{"formula": "As4Ca5Sr3", "sg": "C2, No. 5", "xc": "r2SCAN+D4", "energy of mixing from Sr2As and Ca2As in the I4/mmm structure [meV/atom]": 45.19}